DFT results

optB88-vdW//rev-vdW-DF2 gives atomic O adsorbed on Ru(0001) precovered with 1.3 PhEt per nm² (1.59 nm² cell, PhEt: ethylbenzene) (remark: the same calculation in rev-vdW-DF2 missed its lab check on clean surfaces; the clean surface's cell may differ in width) a shift in adsorption energy vs. the clean surface (positive if weaker) of -0.03 eV.

RPBE//rev-vdW-DF2 gives HCOO adsorbed on Mo(110) precovered with 1.7 PhEt per nm² (1.75 nm² cell, PhEt: ethylbenzene) (remark: the same calculation in rev-vdW-DF2 missed its lab check on clean surfaces; the search may have missed a lower arrangement of the layer; the clean surface's cell may differ in width) a shift in adsorption energy vs. the clean surface (positive if weaker) of 0.11 eV.